Simulation summary

Compound; Symmetry; System; Functional; Result
Cd3SnS3Se; P4/mmm, #123; -; r2SCAN meta-GGA; energy of formation -0.6 eV per atom
TiPt2S3Se3; P3m1, #156; lattice parameters set to HfPt2S3Se3 values; r²SCAN+D3(BJ); "shear modulus (Hill average) 27.62 GPa; Young's modulus (Hill average) 65.94 GPa; elastic constant C11 150.0 GPa; elastic constant C12 36.23 GPa; elastic constant C13 15.62 GPa; elastic constant C33 21.48 GPa"
C10H14O4Pt; P-1, #2; -2.4% (001) biaxial strain; r²SCAN+D3(BJ); "energy relative to the unstrained cell 0.997 meV/atom; mean in-plane stress, positive in tension -0.844 GPa"
FeCoC; P2/m, #10; parallel magnetic moments; WC; net moment 0.6 μB per atom
HfTiRuNi; P4mm; -; DFT (PBEsol); energy of formation -0.5 eV per atom
Ru2CuAl4; R-3m, #166; -; r2SCAN meta-GGA; "density 6.245 g/cm³; mean distance to the nearest neighbour 2.488 Å; lattice constant a 4.232 Å; lattice constant c 19.22 Å; mean distance from the Ru site to its 11 nearest neighbours 2.635 Å"
Cd2Pb3Sn3S8; Pmm2, #25; +1% axial strain in the [100] direction; DFT (PBEsol); volume 23 Å³ per atom
zircon-type ScPO4; I41/amd; +1.6% uniaxial strain along [100]; mBJ; mean electron mass 7.00 electron masses